Computed values

When orthorhombic perovskite ScCrO3 (temperature: 300) is calculated with HSE06, the share of the heat-carrying phonons' scattering that is by four-phonon collisions at 300 K by the Boltzmann equation in HSE06 is 14.8 % and the free path beyond which half of the heat is carried at 300 K by the Boltzmann equation in HSE06 is 19.2 nm. When SnVO4 (Cmmm) (temperature: 300) is calculated with HSE06, the share of the heat-carrying phonons' scattering that is by four-phonon collisions at 300 K by the Boltzmann equation in HSE06 is 7.9 % and the free path beyond which half of the heat is carried at 300 K by the Boltzmann equation in HSE06 is 25.2 nm. When SrLaZnRuO6 (P21, monoclinic) (temperature: 300) is calculated with HSE06, the share of the heat-carrying phonons' scattering that is by four-phonon collisions at 300 K by the Boltzmann equation in HSE06 is 6.0 % and the free path beyond which half of the heat is carried at 300 K by the Boltzmann equation in HSE06 is 33.6 nm. When Mo2O3 (R-3c, rhombohedral) (temperature: 300) is calculated with HSE06, the share of the heat-carrying phonons' scattering that is by four-phonon collisions at 300 K by the Boltzmann equation in HSE06 is 19.4 % and the free path beyond which half of the heat is carried at 300 K by the Boltzmann equation in HSE06 is 15.2 nm. When LaMoO3 (Pnma, orthorhombic) (temperature: 300) is calculated with HSE06, the share of the heat-carrying phonons' scattering that is by four-phonon collisions at 300 K by the Boltzmann equation in HSE06 is 6.9 % and the free path beyond which half of the heat is carried at 300 K by the Boltzmann equation in HSE06 is 38.3 nm. When Cu2MoO5 (C2/m, monoclinic) (temperature: 300) is calculated with HSE06, the share of the heat-carrying phonons' scattering that is by four-phonon collisions at 300 K by the Boltzmann equation in HSE06 is 35.0 % and the free path beyond which half of the heat is carried at 300 K by the Boltzmann equation in HSE06 is 6.1 nm. We ran HSE06 on Mn3TeO6 (R-3, rhombohedral) (temperature: 300) and found that its share of the heat-carrying phonons' scattering that is by four-phonon collisions at 300 K by the Boltzmann equation in HSE06 is 10.3 % and its free path beyond which half of the heat is carried at 300 K by the Boltzmann equation in HSE06 is 24.2 nm. When double perovskite Ba2MnWO6 (Fm-3m, cubic) (temperature: 300) is calculated with HSE06, the share of the heat-carrying phonons' scattering that is by four-phonon collisions at 300 K by the Boltzmann equation in HSE06 is 15.4 % and the free path beyond which half of the heat is carried at 300 K by the Boltzmann equation in HSE06 is 7.7 nm. When Ca4MnO5 (C2/m) (temperature: 300) is calculated with HSE06, the share of the heat-carrying phonons' scattering that is by four-phonon collisions at 300 K by the Boltzmann equation in HSE06 is 19.5 % and the free path beyond which half of the heat is carried at 300 K by the Boltzmann equation in HSE06 is 13.4 nm. We ran HSE06 on VSiO3 (R-3, rhombohedral) (temperature: 300) and found that its share of the heat-carrying phonons' scattering that is by four-phonon collisions at 300 K by the Boltzmann equation in HSE06 is 1.6 % and its free path beyond which half of the heat is carried at 300 K by the Boltzmann equation in HSE06 is 76.9 nm. We ran HSE06 on NiAu2GeO4 (P2/m, monoclinic) (temperature: 300) and found that its share of the heat-carrying phonons' scattering that is by four-phonon collisions at 300 K by the Boltzmann equation in HSE06 is 13.4 % and its free path beyond which half of the heat is carried at 300 K by the Boltzmann equation in HSE06 is 82.1 nm. When CaGaP (Cmcm, orthorhombic) (temperature: 300, grain: 20) is calculated with HSE06, the share of the heat-carrying phonons' scattering that is by four-phonon collisions at 300 K by the Boltzmann equation in HSE06 is 4.5 % and the free path beyond which half of the heat is carried at 300 K by the Boltzmann equation in HSE06 is 32.8 nm. When MgFeCrO4 (Imma, orthorhombic) (temperature: 300) is calculated with HSE06, the share of the heat-carrying phonons' scattering that is by four-phonon collisions at 300 K by the Boltzmann equation in HSE06 is 3.1 % and the free path beyond which half of the heat is carried at 300 K by the Boltzmann equation in HSE06 is 180.6 nm. When CrO2 (Pnma, orthorhombic) (temperature: 300) is calculated with HSE06, the share of the heat-carrying phonons' scattering that is by four-phonon collisions at 300 K by the Boltzmann equation in HSE06 is 2.6 % and the free path beyond which half of the heat is carried at 300 K by the Boltzmann equation in HSE06 is 52.4 nm. We ran HSE06 on ScV2O6 (P21, monoclinic) (temperature: 300) and found that its share of the heat-carrying phonons' scattering that is by four-phonon collisions at 300 K by the Boltzmann equation in HSE06 is 9.6 % and its free path beyond which half of the heat is carried at 300 K by the Boltzmann equation in HSE06 is 10.2 nm. When Sn2Te3 (Pnma, orthorhombic) (temperature: 300) is calculated with HSE06+D3, the share of the heat-carrying phonons' scattering that is by four-phonon collisions at 300 K by the Boltzmann equation in HSE06 is 16.3 % and the free path beyond which half of the heat is carried at 300 K by the Boltzmann equation in HSE06 is 10.5 nm. When CdRuO4 (P2/c) (temperature: 300) is calculated with HSE06, the share of the heat-carrying phonons' scattering that is by four-phonon collisions at 300 K by the Boltzmann equation in HSE06 is 9.0 % and the free path beyond which half of the heat is carried at 300 K by the Boltzmann equation in HSE06 is 8.4 nm. We ran HSE06 on CaCu(SeO3)2 (C2/c, monoclinic) (temperature: 300) and found that its share of the heat-carrying phonons' scattering that is by four-phonon collisions at 300 K by the Boltzmann equation in HSE06 is 9.2 % and its free path beyond which half of the heat is carried at 300 K by the Boltzmann equation in HSE06 is 9.9 nm. When BiTeSe (C2/m) is calculated with HSE06+D3, the share of the heat-carrying phonons' scattering that is by four-phonon collisions at 300 K by the Boltzmann equation in HSE06 is 9.5 % and the free path beyond which half of the heat is carried at 300 K by the Boltzmann equation in HSE06 is 10.4 nm. When Gd3YO6 (R-3, rhombohedral) (temperature: 300) is calculated with HSE06, the share of the heat-carrying phonons' scattering that is by four-phonon collisions at 300 K by the Boltzmann equation in HSE06 is 2.6 % and the free path beyond which half of the heat is carried at 300 K by the Boltzmann equation in HSE06 is 105.5 nm. We ran HSE06 on CaFeOSe (Pnma) (temperature: 300) and found that its share of the heat-carrying phonons' scattering that is by four-phonon collisions at 300 K by the Boltzmann equation in HSE06 is 8.0 % and its free path beyond which half of the heat is carried at 300 K by the Boltzmann equation in HSE06 is 55.7 nm. We ran HSE06 on Y3GaTe2 (C2/m, monoclinic) (temperature: 300) and found that its share of the heat-carrying phonons' scattering that is by four-phonon collisions at 300 K by the Boltzmann equation in HSE06 is 10.3 % and its free path beyond which half of the heat is carried at 300 K by the Boltzmann equation in HSE06 is 25.5 nm. When Ba2SrY2Cu2PtO10 (C2/m, monoclinic) (temperature: 300) is calculated with HSE06, the share of the heat-carrying phonons' scattering that is by four-phonon collisions at 300 K by the Boltzmann equation in HSE06 is 8.6 % and the free path beyond which half of the heat is carried at 300 K by the Boltzmann equation in HSE06 is 17.6 nm. We ran HSE06 on EuMnSbF (P4/nmm, tetragonal) (temperature: 300) and found that its share of the heat-carrying phonons' scattering that is by four-phonon collisions at 300 K by the Boltzmann equation in HSE06 is 10.3 % and its free path beyond which half of the heat is carried at 300 K by the Boltzmann equation in HSE06 is 16.0 nm.